intermetallic SrAu₂In(101̄0) surface [P6₃/mmc, hexagonal], 4.1 Å thick film; WC; E_vac − EF 2.92 eV
intermetallic LaZrCu(001) surface [Cmcm, orthorhombic], 9.9 Å thick film; hybrid DFT (HSE06); E_vac − EF 3.36 eV
Fe2PdNi [I4/mmm], (100) surface, 3.6 Å film; rMS-RPBEl; E_vac − EF 4.27 eV
Co3Ga [I4/mmm], (100) surface, 3.6 Å film; DFT-PBEsol; E_vac − EF 4.79 eV
Zr2PdNi2, (100) film, about 10 Å thick (on the ordered crystal's own axes); DFT (r2SCAN); E_vac − EF 3.73 eV
intermetallic Ca₄IrPt(001) surface [C2/c, monoclinic], 10.5 Å thick film; DFT (r2SCAN); E_vac − EF 2.75 eV
HfTaSi (hafnium tantalum silicide) [P4/nmm, tetragonal], (100) slab, 7.6 Å thick film; hybrid DFT (HSE06); E_vac − EF 4.24 eV
dibarium silicide (Ba₂Si) [Pnma, orthorhombic], (001) slab, 19.9 Å thick film; vdW-DF3-opt1; E_vac − EF 2.33 eV
CoAg2Cu [R3m], (11-20) surface, 8.1 Å film; DFT-PBEsol; E_vac − EF 4.33 eV
intermetallic CuIn, (101̄0) thin film, thickness t ≈ 11 Å; DFT-PBEsol; E_vac − EF 4.41 eV
Sc2SbSe [R-3m], (11-20) surface, 9.9 Å film; DFT (LDA); E_vac − EF 3.92 eV
Mo2CoNi2Si4 [P-3m1], (10-10) surface, 6.5 Å film; SG4; E_vac − EF 4.66 eV
CoAlCl₆ (cobalt aluminum chloride), Zn(Co) in a sheet, site fraction 1/4; DFT (r2SCAN); E_vac − EF 7.85 eV
Ta2W [P-3m1], (10-11) surface, 9.2 Å film; DFT (r2SCAN); E_vac − EF 3.39 eV
intermetallic BaCa₂Mg(110) surface [P4/mmm, tetragonal], 8.3 Å thick film; hybrid DFT (HSE06); E_vac − EF 2.47 eV
intermetallic RuIr₂NiAl₄(110) surface [P4mm, tetragonal], 10.5 Å thick film; BLYP; E_vac − EF 4.33 eV
intermetallic Ta₂WMo₆(110) surface [C2/m, monoclinic], 8.4 Å thick film; r2SCAN+SOC; E_vac − EF 3.98 eV
intermetallic Co₃Ga₂Al(110) surface [P4/mmm, tetragonal], 4.0 Å thick film; r2SCAN+rVV10; E_vac − EF 4.62 eV
intermetallic FeCo₇(112̄0) surface [P6̄m2, hexagonal], 4.9 Å thick film; hybrid DFT (HSE06) (remark: doubtful); E_vac − EF 4.19 eV
FrVTe₂ (francium vanadium telluride) [C2/c, monoclinic], (100) slab, 11.3 Å thick film; hybrid DFT (HSE06); E_vac − EF 4.36 eV
intermetallic Y₂Pd₂In(100) surface [P4/mbm, tetragonal], 7.7 Å thick film; hybrid DFT (HSE06); E_vac − EF 3.04 eV
Y2FeGa6, (111) film, about 15 Å thick (on the ordered crystal's own axes), with Al for the outermost Ga; SOGGA; E_vac − EF 4.28 eV
intermetallic TiMn₂Pt₃(010) surface [Cmmm, orthorhombic], 11.8 Å thick film; DFT (r2SCAN) (remark: not the ground state; doubtful); E_vac − EF 4.47 eV
intermetallic TiMo₄(101̄1) surface [R3̄m, rhombohedral], 11.0 Å thick film; DFT-PBEsol; E_vac − EF 3.71 eV